Calculated properties

Sc4ZrO (P-1), neutral scandium vacancy (14-fold site), 36-atom supercell, referenced to the pure elements / PET-OMat-S (machine-learned potential) / formation energy: 1.97 eV